DFT results

With PBEsol, we obtain for tetragonal PbGe4SeTe4 [#139] (remark: without LO-TO splitting) a highest zone-center phonon of 139 cm-1.
Calculations on Cd2Hg3S2Te3 [R3m] with HSE06 yield a calculated band gap of 0.00 eV.
Calculations on cubic ScPtPdIn intermetallic [#216] with LDA yield a density of states within about 0.2 eV of the Fermi level of 0.467 states/eV per atom, a mean Fermi velocity of 6.672 10⁵ m/s, a shear modulus (Hill average) of 40.20 GPa, a Young's modulus (Hill average) of 111.3 GPa and a Poisson's ratio (Hill average) of 0.385.
Calculations on monoclinic Cu2HgGeSTe2Se [#8] (at the lattice parameters of Cu2HgSiSTe2Se) with r2SCAN yield a density of states within about 0.2 eV of the Fermi level of 0.057 states/eV per atom.